DFT results

Formula  System  Method  Remark  Result
otherwise H-covered Si(110)  reaction Si2H6(g) → Si2H5* + H* (dissociative adsorption) at two bonded surface atoms (bare Si and bare Si), 1.25 nm² cell  transition-state theory on r²SCAN+rVV10  this method missed its lab check on barriers  log10 r (r in s⁻¹ per free site), from the gas phase at 1 Torr and 400 °C 2.4; log10 r (r in s⁻¹ per free site), from the gas phase at 1 Torr and 600 °C 2.3; log10 r (r in s⁻¹ per free site), from the gas phase at 1 Torr and 800 °C 2.2; log10 r (r in s⁻¹ per free site), from the gas phase at 1 Torr and 1000 °C 2.2; log₁₀ of the first-order rate constant for reaction from the adsorbed state, in s⁻¹, at 400 °C 10.0; log₁₀ of the first-order rate constant for reaction from the adsorbed state, in s⁻¹, at 600 °C 10.5
otherwise H-covered Ge(001)-2×1  reaction SiH3CH3(g) → SiH2CH3* + H* (dissociative adsorption) at the two atoms of one dimer (bare Ge and bare Ge), 2.56 nm² cell  transition-state theory on r²SCAN+rVV10  this method missed its lab check on barriers  log10 r (r in s⁻¹ per free site), from the gas phase at 1 Torr and 300 °C 0.3; log10 r (r in s⁻¹ per free site), from the gas phase at 1 Torr and 400 °C 0.5; log10 r (r in s⁻¹ per free site), from the gas phase at 1 Torr and 500 °C 0.8; log₁₀ of the first-order rate constant for reaction from the adsorbed state, in s⁻¹, at 300 °C 7.1; log₁₀ of the first-order rate constant for reaction from the adsorbed state, in s⁻¹, at 400 °C 7.9; log₁₀ of the first-order rate constant for reaction from the adsorbed state, in s⁻¹, at 500 °C 8.5
fluorine-covered α-cristobalite SiO₂(101) at 4.9 F atoms/nm²  etch step (*O)2SiF2 + COF2(g) → (*O)SiF3 + *OCOF (COF2 breaking the Si-O back bond; once the site has reacted with 1 HF), 1.63 nm² surface cell  transition-state theory on r²SCAN+rVV10  this method missed its lab check on barriers  log₁₀ of the barrier-crossing rate (s⁻¹ per free site) from the gas phase at 25 °C and 1 Torr -25.5; log₁₀ of the barrier-crossing rate (s⁻¹ per free site) from the gas phase at 250 °C and 1 Torr -14.5; log₁₀ of the barrier-crossing rate (s⁻¹ per free site) from the gas phase at 600 °C and 1 Torr -8.5; base-10 logarithm of the first-order rate constant in s⁻¹ for reaction of the adsorbed reactant at 25 °C -19.3; base-10 logarithm of the first-order rate constant in s⁻¹ for reaction of the adsorbed reactant at 250 °C -6.6; base-10 logarithm of the first-order rate constant in s⁻¹ for reaction of the adsorbed reactant at 600 °C 0.1
amorphous Si₃N₄ substrate covered with NH₂ at 4.3 per nm² and NH at 4.3 per nm²  etch step (*N)2SiF2 + HF(g) → (*N)SiF3 + *NH (HF breaking the Si-N back bond, with a neighbouring group of the surface as the proton's relay; once the site has reacted with 1 HF; the site also has a dative bond to *NH), at the Si that starts bonded to F at 1.64, F at 1.68, N at 1.86, N at 1.96 and N at 1.97 Å, whose 1.86 Å bond breaks, 1.16 nm² cell  transition-state theory on RPBE//r²SCAN+rVV10  r2SCAN+rVV10 missed its lab check on barriers; its edge-sharing tetrahedra may be unusually reactive; one patch of a glass that a learned potential made; one site of one small amorphous model; the surface is metastable, as it has a lower form  log₁₀ of the barrier-crossing rate (s⁻¹ per free site) from the gas phase at 250 °C and 1 Torr -2.5; log₁₀ of the barrier-crossing rate (s⁻¹ per free site) from the gas phase at 600 °C and 1 Torr -0.4; base-10 logarithm of the first-order rate constant in s⁻¹ for reaction of the adsorbed reactant at 25 °C -4.8; base-10 logarithm of the first-order rate constant in s⁻¹ for reaction of the adsorbed reactant at 250 °C 2.8; base-10 logarithm of the first-order rate constant in s⁻¹ for reaction of the adsorbed reactant at 600 °C 6.7
bare Si₀.₅Ge₀.₅(001)-2×1 surface, epitaxially strained to silicon (−2.0%)  reaction PH3(g) → PH2* + H* (dissociative adsorption) at the two atoms of one dimer (bare Si and bare Si), 2.36 nm² surface cell  transition-state theory on HSE06-D3(BJ)//r²SCAN+rVV10  r2SCAN+rVV10 missed its lab check on barriers; one random arrangement of the alloy  log10 r (r in s⁻¹ per free site), from the gas phase at 1 Torr and 800 °C 4.6; log10 r (r in s⁻¹ per free site), from the gas phase at 1 Torr and 1000 °C 4.3; log₁₀ of the first-order rate constant for reaction from the adsorbed state, in s⁻¹, at 400 °C 5.8; log₁₀ of the first-order rate constant for reaction from the adsorbed state, in s⁻¹, at 600 °C 7.3; log₁₀ of the first-order rate constant for reaction from the adsorbed state, in s⁻¹, at 800 °C 8.3; log₁₀ of the first-order rate constant for reaction from the adsorbed state, in s⁻¹, at 1000 °C 9.0